1. Ce2O3 in P-3m1: PBE0 E_f -3.59 eV atom⁻¹ [lab value: formation enthalpy = -1800 kJ/mol, or -3.731 eV/atom (hexagonal, 298.15 K)]
2. In2BP3O12 in P6_3/m, no. 176: LDA E_f -2.41 eV atom⁻¹